Computed values

NbTa₅C₆ [Pmmm]; PET-OMAD-S (machine-learned potential); formation energy from the elements -0.68 eV/atom
1T-SnSe₂ [P-3m1], isolated sheet, 1 monolayer; DFT (LDA) (remark: doubtful: it includes the strain energy of another functional's geometry); formation energy from the elements -0.27 eV/atom
GeSb [Fm-3m]; optB88-vdW (remark: doubtful: it includes the strain energy of another functional's geometry); formation energy from the elements 0.17 eV/atom
ZB GaAs; DFT (PBEsol); formation energy from the elements -0.31 eV/atom; vs experimental value: formation enthalpy -71 kJ/mol (298 K)
GaAlIn₄P₆ [P1]; PET-OMAD-S (machine-learned potential); formation energy from the elements -0.28 eV/atom
PbCa₂SrO [P4/mmm]; DFT (PBEsol); formation energy from the elements -1.57 eV/atom
LiSbSeS [Cc]; DFT (PBEsol); formation energy from the elements -0.69 eV/atom
Fe₆Mn [C2/m]; DFT (PBEsol); formation energy from the elements 0.03 eV/atom
TiCo6Si5Ge [P-6m2]; DFT (PBE); formation energy from the elements -0.42 eV/atom
CdNi2O4 [Fd-3m]; DFT (r2SCAN) (remark: doubtful: it includes the strain energy of another functional's geometry); formation energy from the elements -1.10 eV/atom
InSb₃Se₂Te₄ [Pm], isolated sheet, 1 monolayer; PET-OMat-S+D3(BJ) (machine-learned potential); formation energy from the elements -0.14 eV/atom
MoSeTe [P6₃mc]; DFT (LDA) (remark: doubtful: it includes the strain energy of another functional's geometry); formation energy from the elements -0.45 eV/atom